- elementary step SiH2OH* → SiHOH* + H* on Si-terminated MoSi2(10-11) (hexagonal phase): harmonic transition-state theory on rev-vdW-DF2 (remark: this method missed its lab check on barriers; no saddle was found on the path) base-10 logarithm of the per-site reverse rate constant in s⁻¹ at 300 °C and unit coverages 8.6